* amorphous InGaZnO4, Ga atom (bonded to 4 O; 3.54 Å from the defect) at an O vacancy holding two H (charge 0; as two H on metals; the missing O was bonded to 1 In and 2 Ga; nearest metals Ga at 2.0 Å, Ga at 2.0 Å, In at 2.4 Å, Zn at 2.9 Å and Zn at 3.0 Å): LAK on r2SCAN geometries (remark: such values missed their lab check; a learned potential made the glass) ⁷¹Ga NMR quadrupolar coupling parameter C_Q 11.9 MHz
* amorphous Ga2O3, Ga atom (bonded to 5 O; 2.61 Å from the defect) at interstitial H (charge +1; as a hydroxyl; nearest metals Ga at 2.4 Å, Ga at 2.5 Å, Ga at 2.6 Å, Ga at 2.7 Å and Ga at 3.2 Å): HSE06 on r2SCAN geometries (remark: such values missed their lab check; a learned potential made the glass) ⁷¹Ga NMR quadrupolar coupling parameter C_Q 15.1 MHz
* a-InGaZnO (In:Ga:Zn = 1:3:2), Ga atom (bonded to 4 O; to 6 O without the defect; 2.22 Å from the defect) at an O vacancy (charge 0; the missing O was bonded to 2 In, 1 Ga and 1 Zn; nearest metals In at 1.8 Å, In at 1.9 Å, Ga at 2.2 Å, Zn at 2.5 Å and Ga at 3.6 Å): LAK on r2SCAN geometries (remark: such values missed their lab check; a learned potential made the glass) ⁷¹Ga NMR quadrupolar coupling parameter C_Q 27.2 MHz
* amorphous gallium zinc oxide with an atomic Ga:Zn ratio of 5:1, Ga atom (bonded to 5 O at 1.84 to 2.30 Å), defect-free, quenched sample 2: HSE06 on r2SCAN geometries (remark: such values missed their lab check; a learned potential made the glass; the sign means little, as η is near 1) ⁷¹Ga NMR quadrupolar coupling parameter C_Q -20.0 MHz
* a-InGaZnO (In:Ga:Zn = 4:2:3), Ga atom (bonded to 4 O; 3.26 Å from the defect) at interstitial H (charge -1; as a hydroxyl; nearest metals Zn at 2.4 Å, Ga at 2.5 Å, Zn at 3.0 Å, In at 3.2 Å and Ga at 3.3 Å): HSE06 on r2SCAN geometries (remark: such values missed their lab check; a learned potential made the glass; it may ionize in a larger cell; metals trap two of the electrons, and in HSE06 such forms are almost never as stable as charge +1; includes a lasting rearrangement of the glass) ⁷¹Ga NMR quadrupolar coupling parameter C_Q 18.5 MHz
* amorphous In-Ga-Zn oxide (In:Ga:Zn = 2:1:1), Ga atom (with a share of the trapped electrons; neighbours O at 1.84, 1.98 and 2.01 Å; nearest metal Zn at 2.45 Å; 1.68 Å from the defect) at an O vacancy (charge 0; the missing O was bonded to 1 In, 1 Ga and 1 Zn; nearest metals Zn at 1.5 Å, Ga at 1.7 Å, In at 2.1 Å, Ga at 2.9 Å and Zn at 3.5 Å): HSE06 on r2SCAN geometries (remark: such values missed their lab check; a learned potential made the glass) ⁷¹Ga NMR quadrupolar coupling parameter C_Q -27.3 MHz, asymmetry parameter of the nuclear quadrupole interaction 0.48
* amorphous indium gallium oxide with an atomic In:Ga ratio of 1:5, Ga atom (bonded to 4 O at 1.85 to 1.89 Å) (the lower in coupling of 2 such), defect-free, quenched sample 2: r2SCAN (remark: such values missed their lab check; a learned potential made the glass) ⁷¹Ga NMR quadrupolar coupling parameter C_Q 11.8 MHz, asymmetry parameter of the nuclear quadrupole interaction 0.83
* amorphous Ga-Zn oxide (Ga:Zn = 1:1), Ga atom (bonded to 4 O; 3.75 Å from the defect) at an O vacancy holding one H (charge -1; as H on metal; the missing O was bonded to 1 Ga and 3 Zn; nearest metals Ga at 1.5 Å, Zn at 1.7 Å, Zn at 1.8 Å, Zn at 2.0 Å and Ga at 3.3 Å): HSE06 on r2SCAN geometries (remark: such values missed their lab check; a learned potential made the glass; metals trap two of the electrons, and in HSE06 such forms are almost never as stable as charge +1; the sign means little, as η is near 1) ⁷¹Ga NMR quadrupolar coupling parameter C_Q -21.7 MHz